Ti$_{Sn}$ in calcium lanthanum tin nitride (CaLa$_2$SnN) (P2/m, #10) (sublattice concentration 1/6) was studied in r²SCAN, where its cell parameter a equals 4.948 Å, its unit cell dimension b equals 5.116 Å, its c-axis lattice parameter equals 5.109 Å, its mean dopant–neighbour distance over the 12 closest atoms equals 3.545 Å and its relative change in mean atomic volume equals 0.701 %.
Within r2SCAN+SOC, the (100) Y$_5$SiSe$_5$ surface (C2/m, #12) (film 6.1 angstroms in thickness) is found to have a calculated band gap of 0.00 eV.
Neutral Ge$_{Mo}$ in ordered W$_{0.5}$Mo$_{0.5}$Ge$_{0.5}$Si$_{1.5}$ (P4mm, #99) (vs. pure elements, 24 atoms/cell) was studied in SCAN (remark: doubtful: it includes the strain energy of another functional's geometry), where its defect formation enthalpy ΔH$_f$ equals 5.79 eV.
The (100) surface of Sc-Mn-Pt compound ScMnPt$_2$ (I4/mmm, #139) (film 6.1 angstroms in thickness) was studied in TM, where its magnetic moment per atom equals 1.08 μB/atom.
Within r²SCAN, Si$_6$C (R3m, #160) is found to have a N(E) within ~0.4 eV of E$_F$ of 0.068 states/eV per atom.
lanthanum iron aluminum oxide (LaFeAl$_2$O$_6$) (R3, #146) was studied in PBEsol+DMFT (remark: not the ground state), where its max. long-lived d moment (PM state) equals 4.753 μ_B and its maximum instantaneous local moment of a d shell equals 4.776 μ_B.
the Pd-Pt-Au compound Pd$_{13}$Pt$_2$Au$_{18}$ (P1, #1) (middle dopant pair) was studied in HSE06, where its N(E) within ~0.4 eV of E$_F$ equals 0.409 states/eV per atom.
Within r²SCAN, Sc4Ni8Pt8Zn3Au (Fmm2) is found to have a volume per atom of 14.7 Å^3/atom.
Within r²SCAN, Mo$_{Ta}$ in half-Heusler SnCoTa (sublattice concentration 1/8) (remark: doubtful: the moment doesn't fit the electron count, so bands are partly filled on this k-mesh) is found to have a total magnetization of the cell of 0.630 μ_B and a highest spin magnetic moment among all atomic sites of 0.113 μ_B.
TaNb3Mo4 (P2/m) was studied in r2SCAN+SOC, where its N(E) within ~0.4 eV of E$_F$ equals 0.719 states/eV per atom.
Within LDA, nickel zirconium germanide (Ni$_2$Zr$_3$Ge$_4$) (C2/m, #12) is found to have a N(E) within ~0.4 eV of E$_F$ of 0.511 states/eV per atom.
The (100) surface of PtSi (I4/mcm) (8.2 Å film) was studied in MS-PBEl, where its N(E) within ~0.2 eV of E$_F$ equals 0.385 states/eV per atom.
Within r²SCAN, the (10-10) surface of Pd-Ni compound PdNi$_5$ (P-3m1, #164) (film 6.6 angstroms in thickness) is found to have a N(E) within ~0.2 eV of E$_F$ of 1.018 states/eV per atom, a spin polarization near the Fermi level of -71.73 % and a highest spin magnetic moment among all atomic sites of 0.978 μ_B.
Within HISS, Ni$_{Pt}$ (5-fold site) in Sr-Pt-Ga compound SrPt$_3$Ga$_4$ (P4/mmm, #123) (16.7% Ni doping) is found to have a N(E) within ~0.4 eV of E$_F$ of 0.349 states/eV per atom.
The (11-20) surface of manganese cobalt silicide (Mn$_3$Co$_3$Si$_2$) (R3m, #160) (film 3.9 angstroms in thickness) was studied in PET-OMat-S (machine-learned potential), where its specific surface energy equals 2.13 J/m2.
Within GGA-PBEsol, the (010) SnGe$_4$C surface (Cm, #8) (film 3.8 angstroms in thickness) is found to have an EA of 4.07 eV.
the Ni-Li compound Ni$_7$Li$_5$ (Pmm2, #25) was studied in MACE-MPA-0 (machine-learned potential), where its Debye temperature from elastic wave velocities equals 377.4 K.
the Ru-Ni-Al compound Ru$_3$NiAl$_6$ (Amm2, #38) was studied in LDA, where its N(E) within ~0.2 eV of E$_F$ equals 0.373 states/eV per atom.
Within r²SCAN, the (11-20) surface of Ag-Cu compound AgCu$_2$ (P-3m1, #164) (film 5.4 angstroms in thickness) is found to have a mean NN distance of 2.480 Å, a film thickness (nucleus to nucleus) of 4.296 Å and a closest atom–atom distance of 2.399 Å.
The (100) surface of MoAl (P4/nmm) (4.8 Å film) was studied in r2SCAN+SOC, where its workfunction equals 4.06 eV.
Within TM, a Cl(S) center (next to 2 Hf and 1 Zr) in a sheet of HfZrTiS6 (3.33% Cl-doped) is found to have an EA of 5.35 eV.
Neutral Vac$_{N}$ (site 1 of 3) in VS$_2$N$_3$Br$_2$ (P-1, #2) (32-atom host supercell) was studied in r2SCAN+D3(BJ), where its average displacement of first-nearest-neighbor atoms away from the defect site equals -0.308 Å and its largest displacement magnitude among host-lattice atoms equals 0.609 Å.
Within HSE06, neutral V$_{La}$ (next to 1 Al and 6 Sn) in La-Al-Sn compound La$_4$AlSn$_3$ (Pmm2, #25) (vs. pure elements, 32 atoms/cell) (remark: doubtful: it includes the strain energy of another functional's geometry) is found to have a defect formation enthalpy ΔH$_f$ of 3.02 eV.
Within HSE12s, neutral V$_{Bi}$ (next to 4 Bi, 4 Ca and 4 Sn) in Ca-Sn-Bi compound CaSn$_2$Bi$_2$ (Cmcm, #63) (30-atom host supercell) is found to have a N(E) within ~0.4 eV of E$_F$ of 0.416 states/eV per atom.
Within mTASK, Sn$_3$Ge$_3$Se$_2$Te$_4$ (P1, #1) is found to have a calculated widest band gap in the vicinity of the Fermi level of 0.998 eV and a calculated HOMO-LUMO gap of 0.998 eV.
zirconium chromium aluminum carbide (ZrCrAlC) (P-6m2, #187) was studied in BEEF-vdW, where its magnetic moment per atom equals 0.35 μB/atom.
Within HSE06, the (010) surface of cesium lead arsenide (CsPbAs) (R3m, #160) (film 15.3 angstroms in thickness) is found to have a mean NN distance of 3.019 Å, a film thickness (nucleus to nucleus) of 14.58 Å and a closest atom–atom distance of 2.615 Å.
Within PBEsol+D3, neutral V$_{In}$ in Al$_2$InBN$_4$ (P-42m, #111) (vs. pure elements, 32 atoms/cell) (remark: doubtful: it includes the strain energy of another functional's geometry) is found to have a defect formation enthalpy ΔH$_f$ of 4.45 eV.
Within HSE06, ordered TaVSi$_2$As$_{1.5}$P$_{0.5}$ (I4mm, #107) is found to have a N(E) within ~0.4 eV of E$_F$ of 0.167 states/eV per atom and an alloy formation enthalpy from the P4mm parent compounds TaVSi$_2$As$_2$ and TaVSi$_2$P$_2$ of 17.32 meV/atom.
Neutral Se$_{Te}$ (site 3 of 7) in ordered Sn$_{0.5}$Ge$_{0.5}$Se$_{0.125}$Te$_{0.875}$ (P1, #1) (32-atom host supercell) was studied in HSE06, where its calculated widest band gap in the vicinity of the Fermi level equals 0.531 eV and its calculated HOMO-LUMO gap equals 0.531 eV.
The (110) surface of Hf-Mo-Ru compound Hf$_2$MoRu (P4/mmm, #123) (film 11.4 angstroms in thickness) was studied in LDA, where its workfunction equals 4.50 eV.
Within r²SCAN, Mo$_{Fe}$ (site 2 of 5) in Mn-Fe-Pd-Ni compound MnFe$_5$PdNi$_3$ (P4mm, #99) (20% Mo doping) is found to have a N(E) within ~0.4 eV of E$_F$ of 0.680 states/eV per atom, a spin polarization near the Fermi level of -37.49 %, a total magnetization of the cell of 17.58 μ_B and a highest spin magnetic moment among all atomic sites of 3.555 μ_B.